First-principles data

Experiment gives ZnO (P63mc) a shear modulus of 45.6 GPa (ceramic, pore-free) and a Young's modulus of 120 GPa (303 K).
Q: What does DFT (LDA) give for graphitic ZnO?
A: The modulus of rigidity (G) is 46 GPa and the Young's modulus is 126 GPa.